Computed values

B1 lanthanum monoarsenide ((001)-plane biaxial strain: -2.4%) was studied in CHGNet 0.3.0 (machine-learned potential), where its energy relative to the unstrained structure equals 8.871 meV atom⁻¹ and its avg. in-plane stress (+ = tension) equals -2.276 GPa.

Within r2SCAN meta-GGA, Hf4TiB5 (space group Immm) is found to have a density of 9.976 g/cm³, an average nearest-neighbor distance of 2.362 Å, a lattice parameter along the a axis of 3.386 Å, a unit cell dimension b of 4.776 Å, a c-axis lattice parameter of 16.80 Å and a mean bond length between the B site and its 6 nearest neighbours of 2.386 Å.

WTiSi2 (space group Pmm2) was studied in TPSS, where its density of states N(E) averaged over approximately EF ± 0.2 eV equals 0.399 states/eV per atom and its mean Fermi velocity ⟨vF⟩ equals 5.959 10⁵ m/s.

Tl2SnCl6 (space group Fm-3m) (+1.6% biaxial strain in the (110) plane, other dimensions held) was studied in HSE06@PBE, where its theoretical energy band gap equals 3.8 eV.

Within MACE-MPA-0 (machine-learned potential), In2PSb (space group P3m1) (+1% biaxial strain in the (0001) plane, other dimensions held) is found to have an energy relative to the unstrained structure of 2.217 meV atom⁻¹ and an avg. in-plane stress (+ = tension) of 1.115 GPa.

Within GGA-PBEsol, Nb2Pt3Co3 (space group P-4m2) (in the Nb2Ru3Co3 lattice) is found to have a density of states N(E) averaged over approximately EF ± 0.2 eV of 0.572 states/eV per atom, a spin polarisation near the Fermi level of -31.48 % and a max. atomic spin moment ms of 0.391 μ_B.

BaPbHf2O6 (space group Cm) was studied in r2SCAN meta-GGA, where its cell volume per atom equals 14 Å3/atom.

Within MACE-MPA-0 (machine-learned potential), EuSnN2 (space group P3m1) (-3% biaxial strain in the (10-10) plane, other dimensions held) is found to have an energy relative to the unstrained structure of 16.16 meV atom⁻¹ and an avg. in-plane stress (+ = tension) of -5.418 GPa.

Within GGA-PBEsol, a sheet of molybdenum(IV) telluride (MoTe2) (uniaxial strain εyy = +1.5%, y in-plane and ⊥ shortest lattice vector) is found to have a density of states N(E) averaged over approximately EF ± 0.2 eV of 0.250 states/eV per atom.

Within GGA-PBEsol, SrCaCo4As4 (space group C2/m) is found to have a cell volume per atom of 17 Å3/atom.

ZnGe2O5 (space group Cmcm) was studied in GGA-PBEsol, where its density equals 5.584 g/cm³, its average nearest-neighbor distance equals 1.868 Å, its lattice parameter along the a axis equals 3.598 Å, its unit cell dimension b equals 9.748 Å, its c-axis lattice parameter equals 9.857 Å and its mean bond length between the Ge site and its 6 nearest neighbours equals 1.926 Å.

In2AlN3 (space group Immm) was studied in PET-MAD-S 1.6 (machine-learned potential), where its Hill shear modulus equals 122.5 GPa, its E_VRH equals 307.1 GPa, its Poisson's ratio νH in the Hill approximation equals 0.254, its polycrystalline longitudinal elastic wave velocity vl equals 7.090 km s⁻¹, its S-wave velocity of the polycrystalline material equals 4.073 km s⁻¹ and its Debye temperature (elastic) equals 602.1 K.

La3Ru4Fe4B6 (space group Fmm2) was studied in GGA-PBEsol, where its total magnetic moment per atom equals 0.2 μB/atom.

Within r2SCAN meta-GGA, RbLiMnF6 (space group Imma) is found to have a max. atomic spin moment ms of 2.930 μ_B.

Within DFT-LDA, LiSbO2 (space group P4mm) (uniaxial strain ε = +1.6% along [110]) is found to have an energy relative to the unstrained structure of 2.043 meV atom⁻¹ and a uniaxial stress σ (positive in tension) of 2.870 GPa.

Bh CoPt (space group P-6m2) (at 2 GPa) was studied in GGA-PBEsol, where its lattice parameter along the a axis equals 2.673 Å, its c-axis lattice parameter equals 4.191 Å, its density equals 16.26 g/cm³, its average nearest-neighbor distance equals 2.603 Å, its smallest first-neighbour distance of cobalt equals 2.603 Å and its first-shell Co bond distance (max.) equals 2.673 Å. Experiment gives CoPt (phase not stated) at ambient pressure a density of 15.7 g/cm³ (X-ray density).

In2NP (space group P-4m2) was studied in MACE-MPA-0 (machine-learned potential), where its Hill shear modulus equals 26.40 GPa, its E_VRH equals 71.06 GPa, its single-crystal elastic constant C11 equals 123.6 GPa, its single-crystal elastic constant C12 equals 48.63 GPa, its single-crystal elastic constant C13 equals 64.63 GPa and its single-crystal elastic constant C33 equals 91.91 GPa.

Ga2BiAlO6 (space group Cm) was studied in SevenNet-0 (machine-learned potential), where its wavenumber of the lowest-lying optical phonon at the Brillouin zone centre (negative if imaginary) equals 57.86 1/cm.

Within GGA-PBEsol, Mg6AuAg (space group P4/mmm) is found to have a cell volume per atom of 19 Å3/atom.

Within PBE+U, LiBaMnF6 (space group Cc) is found to have a total magnetic moment per atom of 0.4 μB/atom.

A sheet of BiSb3Se3Te3 was studied in rVV10 (remark: doubtful), where its valence band maximum below the vacuum level equals 5.6 eV.

Within optB88-vdW, Ag9InBi2 (space group P-6m2) is found to have a formation energy from the elements of 0.2 eV atom⁻¹.

Within GGA-PBE, GeSi3O8 (space group P2/m) (in the ZrSi3O8 lattice) is found to have a Debye temperature (elastic) of 876.5 K.

Within DFT-LDA, Ge2SbBiTe5 (space group P3m1) is found to have a formation energy from the elements of -0.1 eV atom⁻¹.